Within HISS, a single O2 molecule in an interstitial position in amorphous InGaZnO4 cooled from the melt at 3 K/ps (adjacent to a void, where the charge 0 state is a triplet O2 molecule with no metal bound to either O) (remark: a learned potential made the glass; not checked against measurements, and a related check on crystals missed; one site in one model) is found to have a correlation energy U of 0.30 eV.

Within PBEsol ΔSCF on r2SCAN+rVV10 geometries, a C atom (bonded to H and 2 C, and to 3 W of the surface) of intact adsorbed Ru(EtCp)2 on pristine W(110) (surface coverage 0.88 nm⁻²) (remark: not checked against measurements; partly dissociated, with a bond stretched by over 18%) is found to have an E_B(C 1s) + Φ(adsorbate-free surface) − E_B(C 1s of C bonded to H, 2 C and Ru in gaseous Ru(EtCp)2, heavy neighbors at 1.43, 1.43 and 2.18 Å) of -0.23 eV.